PBEsol+D3 gives AgKCsSbCl<sub>6</sub> (F-43m) a transverse speed of sound in a polycrystal of 2.026 km/s and an elastic Debye temperature of 222.5 K. PET-OMat-S (machine-learned potential) gives Cs<sub>3</sub>SbAsI<sub>9</sub> (P3m1) a transverse speed of sound in a polycrystal of 0.967 km/s and an elastic Debye temperature of 88.30 K. PET-MAD-S 1.6 (machine-learned potential) gives Pb<sub>3</sub>SnGe<sub>4</sub>Si<sub>4</sub> (P1) a transverse speed of sound in a polycrystal of 2.034 km/s and an elastic Debye temperature of 226.7 K. MACE-MPA-0 (machine-learned potential) gives VZr<sub>2</sub>HfN<sub>4</sub> (Cmmm) a transverse speed of sound in a polycrystal of 3.724 km/s and an elastic Debye temperature of 548.6 K. EAM (force field) predicts that NiPtCu<sub>4</sub>Fe<sub>2</sub> (Amm2) has a transverse speed of sound in a polycrystal of 2.105 km/s and an elastic Debye temperature of 310.0 K. PBE gives Al<sub>2</sub>LuLaO<sub>6</sub> (I-42m) a transverse speed of sound in a polycrystal of 4.022 km/s and an elastic Debye temperature of 603.7 K. SevenNet-0 (machine-learned potential) gives Ni<sub>2</sub>RhPt<sub>2</sub>Ru (C2) a transverse speed of sound in a polycrystal of 2.001 km/s and an elastic Debye temperature of 282.5 K. PET-MAD-S 1.6 (machine-learned potential) gives HfZr3NbC3N2 (Imm2) a transverse speed of sound in a polycrystal of 4.374 km/s and an elastic Debye temperature of 624.7 K. MACE-MPA-0 (machine-learned potential) gives NbTaP<sub>2</sub> (Pc) a transverse speed of sound in a polycrystal of 3.684 km/s and an elastic Debye temperature of 489.0 K. PBEsol gives Cs₂CdSeSO₆ (R3m) a transverse speed of sound in a polycrystal of 1.930 km/s and an elastic Debye temperature of 245.1 K. Stillinger-Weber (force field) predicts that Zn<sub>2</sub>HgCd<sub>3</sub>Te<sub>6</sub> (P1) has a transverse speed of sound in a polycrystal of 1.756 km/s and an elastic Debye temperature of 184.4 K. SevenNet-0 (machine-learned potential) gives PbSiGe6 (Amm2) a transverse speed of sound in a polycrystal of 1.432 km/s and an elastic Debye temperature of 163.1 K. PET-OMAD-S (machine-learned potential) gives InAlK<sub>2</sub>Te<sub>4</sub> (I-42m) a transverse speed of sound in a polycrystal of 1.617 km/s and an elastic Debye temperature of 167.7 K. SevenNet-0+D3(BJ) (machine-learned potential) predicts that MgCdGe2As4 (I-4) has a transverse speed of sound in a polycrystal of 1.653 km/s and an elastic Debye temperature of 190.6 K. PET-MAD-S 1.6 (machine-learned potential) predicts that Sc<sub>3</sub>ThAs<sub>4</sub> (Pm-3m) has a transverse speed of sound in a polycrystal of 3.146 km/s and an elastic Debye temperature of 365.4 K. PET-OMAD-S (machine-learned potential) gives NbTa<sub>3</sub>N<sub>4</sub> (C2) a transverse speed of sound in a polycrystal of 3.810 km/s and an elastic Debye temperature of 571.4 K. PET-OMat-S (machine-learned potential) predicts that Ti3Co3Si2Ge (P-6) has a transverse speed of sound in a polycrystal of 3.744 km/s and an elastic Debye temperature of 525.4 K. LDA predicts that Cd<sub>2</sub>SiGeAs<sub>4</sub> (I-4) has a transverse speed of sound in a polycrystal of 2.469 km/s and an elastic Debye temperature of 285.2 K. PBEsol gives Mg6AsP3 (R-3m) a transverse speed of sound in a polycrystal of 3.983 km/s and an elastic Debye temperature of 469.8 K. PET-MAD-S 1.6 (machine-learned potential) predicts that AlMg<sub>6</sub>B<sub>3</sub>S<sub>12</sub> (Pm) has a transverse speed of sound in a polycrystal of 3.484 km/s and an elastic Debye temperature of 433.7 K. PBEsol predicts that In<sub>2</sub>Ag<sub>2</sub>Te<sub>3</sub>Se (Fmm2) has a transverse speed of sound in a polycrystal of 1.527 km/s and an elastic Debye temperature of 162.2 K. MACE-MPA-0+D3(BJ) (machine-learned potential) gives Zr<sub>3</sub>HfSr<sub>2</sub>Ba<sub>2</sub>O<sub>12</sub> (P-1) a transverse speed of sound in a polycrystal of 3.628 km/s and an elastic Debye temperature of 492.6 K. SevenNet-l3i5 (machine-learned potential) gives Ga<sub>3</sub>AlHf<sub>8</sub> (P422) a transverse speed of sound in a polycrystal of 1.831 km/s and an elastic Debye temperature of 226.2 K. PET-OMAD-S (machine-learned potential) predicts that Ti<sub>2</sub>ZrHfSi<sub>3</sub>Ge (Pm) has a transverse speed of sound in a polycrystal of 3.580 km/s and an elastic Debye temperature of 468.4 K. MACE-MPA-0 (machine-learned potential) gives AlGa<sub>2</sub>In<sub>2</sub>As<sub>5</sub> (Cm) a transverse speed of sound in a polycrystal of 2.281 km/s and an elastic Debye temperature of 256.7 K. r²SCAN predicts that In₂AlGaP₃As (Cm) has a transverse speed of sound in a polycrystal of 3.062 km/s and an elastic Debye temperature of 353.9 K. MACE-MPA-0+D3(BJ) (machine-learned potential) predicts that Al<sub>2</sub>GaInSc<sub>8</sub>N<sub>12</sub> (P-1) has a transverse speed of sound in a polycrystal of 5.313 km/s and an elastic Debye temperature of 795.9 K. PBEsol predicts that Ti<sub>2</sub>N<sub>2</sub>O (Cc) has a transverse speed of sound in a polycrystal of 4.635 km/s and an elastic Debye temperature of 710.2 K. MACE-MPA-0 (machine-learned potential) predicts that WHf2TiO8 (C222) has a transverse speed of sound in a polycrystal of 2.458 km/s and an elastic Debye temperature of 346.1 K. SevenNet-l3i5 (machine-learned potential) gives ZnHg<sub>4</sub>CdSe<sub>3</sub>Te<sub>3</sub> (Cm) a transverse speed of sound in a polycrystal of 1.316 km/s and an elastic Debye temperature of 138.2 K. PBEsol predicts that K<sub>4</sub>Se<sub>3</sub>S<sub>3</sub> (P1) has a transverse speed of sound in a polycrystal of 1.859 km/s and an elastic Debye temperature of 202.1 K. PET-OMAD-S (machine-learned potential) predicts that ScSiGeNbTe8 (Cm) has a transverse speed of sound in a polycrystal of 1.713 km/s and an elastic Debye temperature of 188.1 K.